## SiCl3CH3 adsorbate on a Si/Ti-terminated (131) slab of C54-type TiSi2 (bulk axes a < b < c)
rev-vdW-DF2 results
remark: this method missed its lab check on binding energies
harmonic ΔG_ads at 200 °C, 10 Pa: 0.27 eV
harmonic ΔG_ads at 300 °C, 10 Pa: 0.51 eV
harmonic ΔG_ads at 400 °C, 10 Pa: 0.75 eV

## hydroxylated α-Al2O3(0001) surface with 15.3 bridging OH groups per nm², band of the C-C stretch of CH3 bonded to C (mixed with the C-C stretch of C bonded to three C and Ru; skeletal bend at Ru bonded to six C and O; the lower in wavenumber of 2 such; one mode per cell) at the reacting site after the step Ru(dmbd)(CO)3 → Ru(dmbd)(CO)2* + CO (dmbd = 2,3-dimethylbutadiene), computational cell 1.4 nm² in area
r²SCAN+rVV10 results
remark: such values missed their lab check in r2SCAN+rVV10; the product may have lower forms
harmonic frequency ω: 739 cm^-1
harmonic wavenumber with deuterium substituted for hydrogen: 656 cm^-1

## AlN(0001), with three F for every four top Al atoms, surface F atom (bonded to Al; accepting an H bond from N; 0.1 Å below the adsorbate-free surface's top heavy atom; F-Al 1.67 Å; one of 3 alike) beside intact adsorbed NH3, coverage 1.00 per nm²
HSE06 ΔSCF on r²SCAN+rVV10 geometries results
remark: its lab check passed, but had no case like this; the slab has an unscreened polarization field; the slab's own field lowers the top's lines by roughly 0.55 eV against the substrate's; a bond of the surface opens
E_B(F 1s) (adsorbate-free surface E_vac = 0, calibrated to one experimental line): 690.56 eV

## missing aluminum atom near the interface of Al0.5Ga0.5N coherently grown on GaN(0001), 4.1 Å deep on the Al0.5Ga0.5N side of interface 1 with Ga-polar (0001) GaN, 4 N neighbours
HSE06 results
remark: one site in one model; the defect moves or rebonds away from this site; not converged with the cell's size; this method missed its lab check; includes rebonding
1D configuration coordinate offset ΔQ, charge states +3/0: 11.5 amu^½ Å

## wurtzite AlN co-doped with Be (4.17% of cation sites) and Ti (4.17% of cation sites), 0 GPa, one Al44Be2Ti2N48 quasirandom supercell, lowest of the unconstrained ferroelectric switching paths found, 48 formula units
HSE06 on r²SCAN+rVV10 geometries results
remark: not checked against measurements
ferroelectric switching energy barrier: 80.8 meV per formula unit

## NH2/NH-terminated β-Si3N4(0001) (6.0 NH2/nm², 6.0 NH/nm²), etch step (*N)2(*NH)Si(SH) + HF(g) + H2O(g) → (*N)2SiF(SH) + *NH2 + H2O(g) (HF breaking the Si-N back bond (to *NH), with H2O as the proton's relay), simulation box with 1.50 nm² in-plane area
RPBE//r²SCAN+rVV10 results
remark: r2SCAN+rVV10 missed its lab check on barriers; a higher saddle may lie on the way; the path runs on past a lower adduct
transition-state energy minus the sum of the isolated reactant energies: 1.79 eV
E_a,rev (from an intermediate): 1.29 eV

## bulk PbF2 (space group Fm-3m), etch reaction PbF2(s) + HCl(g) → PbFCl(g) + HF(g)
rev-vdW-DF2//r²SCAN+rVV10 results
remark: only r2SCAN+rVV10 has a lab check's verdict
net reaction energy per atom removed: 1.92 eV

## amorphous Ga-Zn-O with Ga:Zn = 1:1, O atom (bonded to 2 Ga and 1 Zn; 3.56 Å from the defect) at interstitial H (charge -1; as a hydroxyl; nearest metals Zn at 2.4 Å, Zn at 2.4 Å, Zn at 2.5 Å, Zn at 2.6 Å and Ga at 2.7 Å)
r2SCAN results
remark: not checked against measurements; a learned potential made the glass; metals trap two of the electrons; includes a lasting rearrangement of the glass; without the cell's charged background, about 0.2 eV higher per unit of positive charge; with the core hole its sign may differ
initial-state O 1s core-level binding energy shift relative to the O average in the defect-free film: 0.20 eV
initial-state chemical shift of the O 1s XPS binding energy from the same atom's defect-free value: 0.00 eV